Simulation summary

DFT-PBEsol gives a silicon atom occupying an antimony lattice site in FeSb (Cmcm) (1/16 substitution) a cell parameter a of 3.937 Å, a lattice constant b of 6.757 Å, a cell parameter along the c axis of 4.977 Å, an avg. dopant–NN distance (6 neighbors) of 2.451 Å and an atomic volume change ΔΩ/Ω0 of -1.503 %.
LAK predicts that Al3Ag (Pm-3m) has a density of states within about 0.4 eV of the Fermi energy of 0.359 states/eV per atom.
PBE+rVV10L gives a neutral aluminum vacancy in GaAl3N4 (P-43m) (32 atoms per supercell, pure elements as reference) (remark: doubtful: it includes the strain energy of another functional's geometry) a formation energy of 9.16 eV.
DFT-r2SCAN predicts that Sr4Al2TaNbO12 (I4/mmm) (remark: doubtful: the cell and its end members may not have kept one structure) has a Sr2AlNbO6–Sr2AlTaO6 mixing energy (P4/mmm endmembers as reference) of 0.112 meV atom⁻¹.
HSE06@PBE gives HfZrSe4 (C2/m) a theoretical smallest direct gap of 1.229 eV.
LDA (VWN) predicts that fcc Ir (Fm-3m) has a density of states within about 0.4 eV of the Fermi energy of 0.921 states/eV per atom.
PBE+D3 predicts that a (10-10)-oriented slab of InSb (≈12 Å thick, Sb → Bi substitution at the outermost Sb sites) has a theoretical smallest direct gap of 0.442 eV.
DFT-PBE predicts that Cd6Te5Se (Cm) (remark: doubtful: it includes the strain energy of another functional's geometry) has an E_f of -0.47 eV per atom.
DFT (LDA) gives a neutral oxygen interstitial in β-Si3N4 (P6_3/m) (28-atom host supercell, N-rich regime) (remark: doubtful: it includes the strain energy of another functional's geometry) a formation energy of 1.19 eV.
DFT-HSE06 gives the (110) surface of SC16 GaAs (Pa-3) (12.2 Å film) an ionisation energy of 4.92 eV. In experiments on GaAs (zinc blende, F-43m), the ionisation energy is 5.5 eV (single crystal, (110) face, cleaved in UHV).
DFT-r2SCAN predicts that a 2D sheet of ZrSnS2Se2 (Pm) (2 ML) (remark: doubtful) has an electron work function of 6.08 eV.
DFT-r2SCAN predicts that a neutral fluorine vacancy in RbAsF6 (R-3) (24-atom simulation cell) has a net μ_spin per cell of 1 μB and a largest atomic spin magnetic moment of 0.123 μB.
DFT-PBEsol gives GeSiO4(100) surface (P-42_1m) (film 4.3 angstroms in thickness) an average distance from each atom to its closest neighbor of 1.743 Å, a slab thickness d between the centres of the outermost atoms of 4.026 Å and a shortest interatomic distance d_min of 1.705 Å.
DFT-r2SCAN gives hcp Ni(0001) surface (P6_3/mmc) (film 6.0 angstroms in thickness) (remark: doubtful: it includes the strain energy of another functional's geometry) a surface energy per unit area of 2.03 J m⁻². In the lab, Ni (Fm-3m) shows a mean surface energy of 1.82 J/m².
DFT-PBEsol gives Ge3Sn2SiN8 (Pm) an average distance from Si to its 4 nearest neighbors of 1.774 Å and an average distance from Sn to its 4 nearest neighbors of 2.019 Å.
DFT-PBEsol predicts that Ta2O5(010) surface (Cmmm) (film 19.5 angstroms in thickness) has an ionisation energy of 5.64 eV.
DFT-PBE predicts that MoSi3C4(11-20) surface (P3m1) (film 4.7 angstroms in thickness) has an average distance from each atom to its closest neighbor of 1.839 Å, a slab thickness d between the centres of the outermost atoms of 3.309 Å and a shortest interatomic distance d_min of 1.769 Å.
HSE06@PBE predicts that zinc-blende SiGe has a theoretical band gap of 1.13 eV. When Si0.5Ge0.5 (alloy, amorphous) is measured, the optical gap is 1.43 eV (film, hydrogenated a-Si,Ge:H, about 50 at.% Ge, magnetron sputtered, Tauc plot).
DFT-PBE predicts that a (11-20)-oriented slab of GeTe (≈13 Å thick, Ge → Cd substitution at the outermost Ge sites) has an E_vac − E_CBM of 4.23 eV.
DFT (LDA) predicts that orthorhombic RuB2(100) surface (film 7.1 angstroms in thickness) (remark: doubtful: it includes the strain energy of another functional's geometry) has a surface energy per unit area of 3.05 J m⁻².
DFT-PBEsol predicts that Sr3CaPb12 (Im-3m) (remark: doubtful) has a density of states within about 0.4 eV of the Fermi energy of 0.462 states/eV per atom.
PBE0 gives a nitrogen atom occupying an oxygen lattice site (site 6 of 6) in MgZnO2 (P3m1) (1/18 substitution) (remark: doubtful: the run may have ended in a false, metastable or unconverged electronic or spin state) a theoretical maximum gap around the Fermi energy of 2.754 eV, a theoretical energy separation between the highest filled and lowest empty states of 0.000 eV, a net μ_spin per cell of 0.000 μB and a largest atomic spin magnetic moment of 0.000 μB. Experimentally, Mg0.5Zn0.5O (alloy) has a band gap of 4.5 eV (film, metastable solid solution).
DFT-r2SCAN gives In6SbAs2P3 (P31m) an E_f of -0.33 eV per atom.
DFT (LDA) predicts that ScTaO4 (Pc) has a compression modulus of 195 GPa.